First-principles data

monoclinic HfO2 (P21/c), W on Hf's site, net spin 0 μB at charge +2 and 1 μB at charge +1 by DFT-HSE06 (remark: from an extrapolated curve; such barriers missed their lab check, and real ones can be far lower) => classical e⁻ capture barrier (CCD curve crossing, q_initial = +2) 1.05 eV
Ti(NH2)Br2* → TiBr2* + NH2* on N/Ti-terminated TiN(100) by r2SCAN+rVV10//rev-vdW-DF2 (remark: this method puts whole depositions too far uphill) => ΔE_rxn (species adsorbed separately) 1.12 eV
protonolysis channel of the gas-phase Al(CH3)3 + CH3CH(CH3)OH reaction leading to Al(CH3CH(CH3)O)(CH3)2 + CH4 by ωB97M-V//ωB97X-D3(BJ) => κ_Eckart (highest TS, 100 °C) 1, κ_Eckart (highest TS, 200 °C) 1, κ_Eckart (highest TS, 300 °C) 1, κ_Eckart (highest TS, 400 °C) 1
a-SiO2 with an OH site density of 4.1 sites/nm², reaction C2H2N3* + H2O → triazole + OH* at a full inhibitor layer of 1,2,4-triazole (bound by triazole + OH* → C2H2N3* + H2O; 3.4 per nm²), 1.45 nm² cell by HSE06-D3(BJ)//r2SCAN+rVV10 (remark: r2SCAN+rVV10 missed its lab check on layers' densities and losses; one patch of a glass that a learned potential made; the slab has a lower form) => activation barrier from the adsorbed state 0.32 eV, transition-state level, with the zero of energy at the separated reactants -0.26 eV, reaction energy before product desorption, relative to the separated reactants -1.00 eV, reaction energy between isolated reactants and isolated products -0.33 eV, desorption energy of the gaseous by-product 0.67 eV
4H-SiC(0001) slab with every top-layer silicon atom terminated by one OH group, reaction OH* + aniline → NHPh* + H2O, 0.98 nm² cell, gas at 10 Pa by transition-state theory on rev-vdW-DF2//r2SCAN+rVV10 (remark: this method missed its lab check on sticking probabilities; a higher saddle may lie on the way; an unconfirmed saddle; on the hexagonally stacked one of this polytype's two terraces; with estimated vibrations) => Arrhenius activation energy E_a with the adsorbed state as initial state, T = 250 °C 3.25 eV, log10(k/s⁻¹) from the adsorbed state at 250 °C -18.6, log k_b (base 10, backward reaction, s⁻¹) at 250 °C -5.5, log10 of the reaction probability per surface collision at 250 °C -31.3
bare monoclinic ZrO2(-111), ordered monolayer of the thiol C11H24S (R-SH → RS* + H*, R = undecyl, H* on a surface anion), 2.25 molecules per nm², 1 per cell by rev-vdW-DF2 => tail gauche bond count 0 per cell, average number of bonds formed with the substrate 2 per molecule, bond length ⟨r(S_mol–Zr_surf)⟩ 2.75 Å
rutile SnO2, substitutional Ag impurity at the Sn site by DFT-HSE06 => most positive thermodynamically stable charge state 1 e
low-density amorphous InGaZnO4 (5.24 g/cm³), In atom (neighbours O at 2.11, 2.14, 2.16, 2.17, 2.25 and 2.30 Å; nearest metal Zn at 3.06 Å; 2.96 Å from the defect) at interstitial H (charge 0; as H on metal; nearest metals Zn at 1.8 Å, In at 2.7 Å, In at 3.0 Å, Zn at 3.4 Å and Zn at 3.5 Å) by DFT-r2SCAN (remark: a learned potential made the glass; this method's Ga and In couplings were 30 to 70% too small in two measured radicals; the isotropic part lacks core polarization; this form is never the stable one in HSE06) => ¹¹⁵In hyperfine tensor average (A_xx + A_yy + A_zz)/3 -32.6 MHz, smallest-magnitude principal value of the ¹¹⁵In hyperfine tensor -31.3 MHz, principal ¹¹⁵In hyperfine coupling constant of intermediate magnitude -32.3 MHz, A_max(¹¹⁵In) (hyperfine principal value of largest magnitude) -34.3 MHz